DFT results

At the GGA-PBEsol level, a (001) slab of CaCoF4 [I41/a] (film 5.5 angstroms in thickness) shows an E_vac − E_CBM of 4.37 eV.
According to HISS+SOC, a (100) slab of K2MgGeS4 [C2] (film 3.5 angstroms in thickness) has an E_vac − E_CBM of 2.87 eV.
At the r²SCAN level, a (010) slab of GaAl3N2P2 [Cm] (film 3.5 angstroms in thickness) shows an E_vac − E_CBM of 2.97 eV.
At the DFT-LDA level, a (001) slab of SrY2F8 [C2] (film 15.4 angstroms in thickness) shows an E_vac − E_CBM of 1.98 eV.
At the DFT-LDA level, a sheet of NiO2 [P63mc] (1 layer) shows an E_vac − E_CBM of 7.06 eV.
At the HSE level, a (010) slab of LaCu2F6 [C2/m] (film 4.1 angstroms in thickness) (remark: doubtful) shows an E_vac − E_CBM of 4.52 eV.
At the r²SCAN level, a (100) slab of MgPbS2 [C2/m] (film 14.0 angstroms in thickness) shows an E_vac − E_CBM of 2.96 eV.
At the GGA-PBEsol level, a (11-20) slab of SrMg2P2 [P-3m1] (film 10.7 angstroms in thickness) shows an E_vac − E_CBM of 2.97 eV.
At the r²SCAN level, a (100) slab of CdO (cadmium monoxide) [I4/m] (film 9.0 angstroms in thickness) shows an E_vac − E_CBM of 4.58 eV.
At the HSE level, the (010) surface of Rb2ZrCl4Br2 [C2/m] (7.2 Å film) shows an E_vac − E_CBM of 3.21 eV.
At the TM level, a (311)-oriented film of Li2O (dilithium oxide) (thickness ≈ 14 Å, Ag substituted for the outermost Li) shows an E_vac − E_CBM of 3.68 eV.
According to r²SCAN, a (100) slab of AgZnPS4 [I-4] (film 14.2 angstroms in thickness) has an E_vac − E_CBM of 3.53 eV.
At the optB88-vdW level, a (100) slab of Na2InGaSe4 [I-4] (film 16.8 angstroms in thickness) shows an E_vac − E_CBM of 4.28 eV.
According to EV93, a two-dimensional crystal of RhTeBr [P21/m] (2-layer-thick film) has an E_vac − E_CBM of 4.88 eV.
At the HSE12 level, a (100)-oriented film of CaAl2Te4 (approximately 12 Å thick, indexed in the ordered unit cell, with S on the outermost Te sites) shows an E_vac − E_CBM of 3.29 eV.
According to r²SCAN, a (100) film of NiSiSe (about 8 Å thick, with Te for the outermost Se) has an E_vac − E_CBM of 4.57 eV.
According to r²SCAN, a (010) slab of BeZn2S3 [Imm2] (film 5.5 angstroms in thickness) has an E_vac − E_CBM of 3.15 eV.
At the rev-vdW-DF2 level, a two-dimensional crystal of NbTeI3 [P2/c] (2-layer-thick film) shows an E_vac − E_CBM of 4.76 eV.
According to HSE06+D3, a two-dimensional crystal of CuC3NH4I [P-1] (2-layer-thick film) has an E_vac − E_CBM of 3.10 eV.
According to GGA-PBEsol, a (100) slab of Ca3HfZr2N6 [C2/m] (film 7.0 angstroms in thickness) has an E_vac − E_CBM of 2.59 eV.
At the r²SCAN+rVV10 level, a (010) slab of KHO [P21/c] (film 9.8 angstroms in thickness) shows an E_vac − E_CBM of 0.72 eV.
According to HISS, a (010) slab of Mg2CdS2Se [Cmc21] (film 7.1 angstroms in thickness) has an E_vac − E_CBM of 3.26 eV.
According to r²SCAN+rVV10, a (001) slab of Rb2CdF4 [I4/mmm] (film 20.7 angstroms in thickness) has an E_vac − E_CBM of 1.44 eV.
According to HISS, a two-dimensional crystal of Te2As2S [P-1] (2-layer-thick film) has an E_vac − E_CBM of 5.01 eV.